First-principles data

DFT-r2SCAN run on Cu4MnSi2S7 (C2, No. 5), at 300 K finished: lattice thermal conductivity = 4.5 W/(m K), isotopically pure lattice thermal conductivity = 4.5 W/(m K), lattice thermal conductivity in 100 nm grains = 1.9 W/(m K), lattice thermal diffusivity = 2.2 mm²/s, isochoric heat capacity = 2.02 MJ/(m³ K), heat capacity weighted anharmonic linewidth percent of frequency = 3.2
r2SCAN+U run on Mg2Mn(PO4)2 (P21/c, No. 14), at 300 K finished: lattice thermal conductivity = 5.2 W/(m K), isotopically pure lattice thermal conductivity = 5.2 W/(m K), lattice thermal conductivity in 100 nm grains = 3.8 W/(m K), lattice thermal diffusivity = 2.4 mm²/s, isochoric heat capacity = 2.16 MJ/(m³ K), heat capacity weighted anharmonic linewidth percent of frequency = 1.8